We ran SCAN on KCrO₂ (C2/m) (+2% biaxial strain in the (100) plane) and found that its net moment is 0.0 μB/atom.